Simulation summary

Compound  Space group  Functional  Remark  Energy of formation [eV/atom]
MoCu2  #15  MACE-MPA-0 (machine-learned potential)  -  0.29
Sr2PdPtGe6  Amm2  DFT (r2SCAN)  -  -0.61
YCuIn3  #107  WC  -  -0.25
NiAu4In  P4/mmm  DFT-LDA  -  -0.01
Zr2BTe  #194  DFT (r2SCAN)  -  -0.95
GeAlSbSe  #156  HSE06+D3(BJ)  -  -0.32
SrAgPO4  #63  r2SCAN+D4  -  -2.40
SrSn3Se4  #65  PBEsol+SOC  doubtful: it includes the strain energy of another functional's geometry  -0.82
ordered AuGa0.5Al0.5O2  #58  optB88-vdW  doubtful: it includes the strain energy of another functional's geometry  -1.71
MoNAs  #36  hybrid DFT (HSE06)  -  -0.04
LaCoNiP2  I-4m2  hybrid DFT (HSE06)  -  -1.05
ordered Lu2Te2.5S0.5  #6  hybrid DFT (HSE06)  -  -1.65
AlTe  #12  DFT-LDA  doubtful: it includes the strain energy of another functional's geometry  -0.32
ordered HfSe2Br1.5Cl0.5  #1  HSE06+D3(BJ)  -  -1.37
Ti2PtNiAl2  #187  hybrid DFT (HSE06)  doubtful: it includes the strain energy of another functional's geometry  -0.76
HfRuCoSi  F-43m  DFT (PBEsol)  -  -0.62
Li2AgAl3Te6  #157  DFT (PBEsol)  -  -0.46
Ti2MoCu  #225  LAK  -  -0.09
TiIr  #65  optB86b-vdW  -  -0.89
NaLiCdSnS3Se  #1  hybrid DFT (HSE06)  -  -0.90
BaNbNO2  #99  rSCAN  doubtful: it includes the strain energy of another functional's geometry  -2.53
Ti2VMo2  R-3m  DFT (PBEsol)  -  -0.08
LuScAsTe  #160  hybrid DFT (HSE06)  -  -1.51
Be3Zn3Se5Te  #156  DFT (PBEsol)  -  -0.61